Computed values

r2SCAN+rVV10//rev-vdW-DF2 predicts that the splitting of cyclo[CH2CH2CH2CHCHCH] into cyclohexa-1,3-diene and atomic hydrogen on iridium (211) (all species adsorbed) (chd: 1,3-cyclohexadiene) (remark: not checked against measurements) has a reaction energy (each species adsorbed separately) of -0.71 eV.